DFT results

When N in an interstitial position (N_i) in monoclinic gallium oxide (neutral, 1 unpaired electron, 1e20 defects/cm³) is calculated with HSE06 (partly with r²SCAN force constants) + T-matrix and Boltzmann transport (remark: the same calculation in r2SCAN missed its lab check; leaves out scattering by the defect's spin or reorientation), the avg. phonon-defect scattering rate (ΔIFC only, f = 1.5 THz) is 1.3 ns⁻¹, the avg. phonon-defect scattering rate (ΔIFC only, f = 2 THz) is 5.3 ns⁻¹, the avg. phonon-defect scattering rate (ΔIFC only, f = 3 THz) is 39 ns⁻¹, the avg. phonon-defect scattering rate (ΔIFC only, f = 4 THz) is 66 ns⁻¹ and the avg. phonon-defect scattering rate (ΔIFC only, f = 6 THz) is 68 ns⁻¹.
We ran PBEsol (partly with r²SCAN force constants) + T-matrix and Boltzmann transport on an Ag-for-Si substitution (Ag_Si) in 4H-silicon carbide (4H polytype, hexagonal (h) Si site, charge -1, 2 unpaired electrons, no free-carrier scattering, 1e20 defects/cm³) (remark: the same calculation in r2SCAN missed its lab check on dopants that give free carriers; the defect's scattering is probably a little low; leaves out scattering by the defect's spin or reorientation; rough, as its electronic state depends on the k-points; the force constants are rough; sensitive to a small gap between the defect's levels) and found that its avg. phonon-defect scattering rate (ΔIFC only, f = 2 THz) is 1.4 ns⁻¹, its avg. phonon-defect scattering rate (ΔIFC only, f = 3 THz) is 8.8 ns⁻¹, its avg. phonon-defect scattering rate (ΔIFC only, f = 4 THz) is 47 ns⁻¹, its avg. phonon-defect scattering rate (ΔIFC only, f = 6 THz) is 290 ns⁻¹, its avg. phonon-defect scattering rate (ΔIFC only, f = 8 THz) is 180 ns⁻¹ and its avg. phonon-defect scattering rate (ΔIFC only, f = 12 THz) is 140 ns⁻¹.